Simulation summary

We ran HSE12s on the (010) surface of RbHgF2Br in P21/m (9.7 Å thick film) and found that its EA is 3.22 eV.
We ran optB86b-vdW on an ultrathin sheet of As2S2Se and found that its EA is 3.73 eV.
When the (010) surface of Tl2ZrSe3 in P21/m (8.0 Å thick film) is calculated with r2SCAN+rVV10, the EA is 3.47 eV.
When the (100) surface of ordered Cd0.6Zn0.4S in Imm2 (5.9 Å thick film) is calculated with r2SCAN+D3(BJ), the EA is 3.76 eV.
We ran GGA-PBEsol on the (100) surface of TeSe in P212121 (9.5 Å thick film) and found that its EA is 4.62 eV.
We ran HISS on an ultrathin sheet of RhTeCl and found that its EA is 4.11 eV.
We ran GGA-PBEsol on an ultrathin sheet of ordered MoS0.5SeTe0.5 (remark: doubtful) and found that its EA is 3.98 eV.
When the (010) surface of Cs2TlSb in P21/m (4.7 Å thick film) is calculated with HSE, the EA is 1.43 eV.
When the (010) surface of EuH2 in Pnma (5.4 Å thick film) is calculated with GGA-PBEsol, the EA is 1.59 eV.
When the (100) surface of Sc2InN3 in P4/nmm (9.6 Å film) is calculated with r²SCAN, the EA is 3.47 eV.
When an ultrathin sheet of WSTe in Imm2 (layer number N = 1) is calculated with rVV10, the EA is 3.89 eV.
We ran HISS on the (010) surface of TlCdBr3 in Pnma (6.1 Å film) and found that its EA is 2.92 eV.